DFT results

Al6TiW (C2/m), neutral tungsten antisite on the aluminum site (W_{Al}) (next to 8 Al, 1 Ti and 3 W), 24-atom supercell / AM05 / average DOS within approximately ±0.4 eV of the Fermi level 0.489 states/eV per atom
MgSc (R-3m) / DFT (LDA) / average DOS within approximately ±0.4 eV of the Fermi level 1.118 states/eV per atom
TaMoGe2Si2 (Amm2) / WC / average DOS within approximately ±0.4 eV of the Fermi level 0.307 states/eV per atom
AuPd (R-3m), biaxial ε_∥ = -0.5% in (0001) ∥ {111}_cubic / DFT (PBEsol) (remark: doubtful) / average DOS within approximately ±0.4 eV of the Fermi level 0.653 states/eV per atom
NbS2Se2W (P-6m2) / DFT (PBE) / average DOS within approximately ±0.4 eV of the Fermi level 0.395 states/eV per atom
C3GeSi8 (P3m1), phosphorus atom occupying a carbon lattice site (P_{C}) (site 3 of 3), 1/9 substitution / DFT (PBEsol) / average DOS within approximately ±0.4 eV of the Fermi level 0.223 states/eV per atom
Ir3Mo (Pm-3m), neutral hydrogen interstitial defect (H_{i}), 32-atom supercell / DFT (PBEsol) / average DOS within approximately ±0.4 eV of the Fermi level 0.762 states/eV per atom
Al4C5Zr2 (R-3m) / AM05 / average DOS within approximately ±0.4 eV of the Fermi level 0.176 states/eV per atom
C5Nb2Ta3 (C2/m) / WC / average DOS within approximately ±0.4 eV of the Fermi level 0.327 states/eV per atom
C4HfNb2V (R3m), neutral carbon vacancy (Vac_{C}) (next to 3 Hf and 3 Nb), 32-atom supercell / r2SCAN+SOC / average DOS within approximately ±0.4 eV of the Fermi level 0.392 states/eV per atom
Se2Te2VW (P-6m2) / r2SCAN+rVV10 / average DOS within approximately ±0.4 eV of the Fermi level 0.158 states/eV per atom / DOS spin polarization near E_F -34.97 % / maximum local spin moment 1.078 μB
HfN3TiZr (C2) / DFT (r2SCAN) / average DOS within approximately ±0.4 eV of the Fermi level 0.395 states/eV per atom